DFT results

Compound  Symmetry  System  Theory  Remark  Formation energy [eV]
rhombohedral BaRhPt2Ga4  R-3m  neutral V_{Pt} center, 32-atom cell, μ_i = μ_i(pure element)  DFT (r2SCAN)  -  2.0
orthorhombic Nb2WMoSi8  Cmm2  neutral H_{i} center, 36-atom cell, μ_i = μ_i(pure element)  r²SCAN+SOC  doubtful: it includes the strain energy of another functional's geometry  0.5
rhombohedral Ti4SnTe8  R-3m  neutral V_{Ti} center (site 2 of 2), 26-atom cell, μ_i = μ_i(pure element)  r²SCAN+D3(BJ)  doubtful: it includes the strain energy of another functional's geometry  3.0
tetragonal Hf2AgCu  P4mm  neutral V_{Hf} center (next to 4 Ag, 2 Cu and 8 Hf), 32-atom cell, μ_i = μ_i(pure element)  SevenNet-l3i5 (machine-learned potential)  -  2.1